Formula & Case & Functional & Remark & Segregation energy from the same sort of site in bulk RuAl (negative if bound) (most stable site) [eV] \\
\hline
Σ3 (112) symmetric tilt grain boundary about the [11̄0] axis in CsCl-type RuAl, with an interstitial B & solute concentration per unit boundary area: 1.15 nm⁻² & RPBE & not checked against measurements & -1.28 \\